First-principles data

According to r2SCAN, lithium-doped MgTe with a dopant concentration of 10^17.65 cm⁻³, grown at 425 °C and anion share 1 (remark: in holes, at the solubility limit) has a log10 of the maximum achievable doping in cm⁻³ of 15.25.

According to r2SCAN energies of spin-polarised determinants, NV⁻ in 3C-SiC with back Sn+Sn+Sn at (+2, +2, −2)% strain has an E(S=0) − E(S=1) of 0.14 eV.